Calculated properties

monoclinic Pb$_{4}$Zn$_{4}$S$_{7}$Se (space group Cm, #8) was studied in PET-OMat-S (machine-learned potential), where its lowest optical-branch frequency at the BZ center (negative for an imaginary mode) equals 37.16 1/cm.

orthorhombic WMo$_{3}$ (space group Pmma, #51) (+2.4% uniaxial strain along [001]) was studied in PBEsol, where its volume per atom equals 15.6 A^3/atom.

rhombohedral In$_{2}$Ga$_{2}$AsSb$_{3}$ (space group R3m, #160) was studied in PET-OMAD-S (machine-learned potential), where its VRH shear modulus G equals 21.87 GPa, its Hill-averaged Young's modulus equals 56.59 GPa, its elastic stiffness c11 equals 75.73 GPa, its elastic stiffness c12 equals 29.22 GPa, its elastic stiffness c13 equals 27.70 GPa and its elastic stiffness c33 equals 92.78 GPa.

cubic CuIn$_{2}$ (space group Fm$\bar{3}$m, #225) (on the lattice of AuIn2) was studied in AM05, where its lowest optical-branch frequency at the BZ center (negative for an imaginary mode) equals 96.08 1/cm.

cubic calcium metavanadate (space group Fm$\bar{3}$m, #225) was studied in PBE, where its mass per unit volume equals 3.758 g/cc, its mean distance to the closest neighbouring atom equals 1.959 Å, its unit-cell parameter a equals 7.492 Å and its ⟨d$_{NN}$⟩ (V site, 6-fold coordination) equals 1.873 Å.

Within PBEsol, orthorhombic MnZn$_{3}$SeTe$_{3}$ (space group Amm2, #38) (at 2 GPa) is found to have a largest on-site spin moment of 4.087 Bohr magnetons.

orthorhombic Cr$_{2}$WMoN$_{4}$ (space group Pmm2, #25) (-1.5% biaxial strain in the (001) plane) was studied in PBE, where its mean density of states in a window of roughly ±0.2 eV centred on E$_{F}$ equals 0.578 states/eV per atom, its spin polarisation of the electronic states near the Fermi level equals 16.22 % and its largest on-site spin moment equals 1.073 Bohr magnetons.

CrTaS4 (space group P-6m2) (on the lattice of CrTaSe4) was studied in LDA, where its net magnetization equals 0.00 μB per atom.

rhombohedral Fe$_{2}$OSe (space group R$\bar{3}$m, #166) was studied in revPBE (remark: not the ground state), where its net magnetization equals 1.82 μB per atom.

Within PBE+D3(BJ), orthorhombic Cu$_{2}$SiP$_{2}$Cl$_{2}$ (space group Fmm2, #42) is found to have a volume per atom of 20.9 A^3/atom.

rhombohedral InGaS$_{3}$ (space group R3c, #161) was studied in SevenNet-l3i5+D3(BJ) (machine-learned potential), where its lowest optical-branch frequency at the BZ center (negative for an imaginary mode) equals 49.80 1/cm.

orthorhombic ZrV$_{3}$N$_{4}$ (space group Cmmm, #65) was studied in PET-OMat-S (machine-learned potential) (remark: not the ground state), where its VRH shear modulus G equals 139.6 GPa, its Hill-averaged Young's modulus equals 356.4 GPa, its Voigt-Reuss-Hill Poisson ratio ν$_{VRH}$ equals 0.277, its longitudinal sound velocity v$_{l}$ (polycrystalline) equals 8.374 km s⁻¹, its transverse sound velocity v$_{t}$ of the polycrystalline aggregate equals 4.652 km s⁻¹ and its Θ$_{D}$ (elastic) equals 724.4 K.